Computed values

Ge2 Si4 Ta2 Zr1 (C222, #21) by HSE06 hybrid DFT (remark: doubtful: it includes the strain energy of another functional's geometry) => heat of formation -0.5 eV per atom
Ca$_2$PdCuP$_2$ (calcium palladium copper phosphide) (P$\bar{6}$m2, #187) by HSE06 hybrid DFT (remark: doubtful: it includes the strain energy of another functional's geometry) => heat of formation -1.0 eV per atom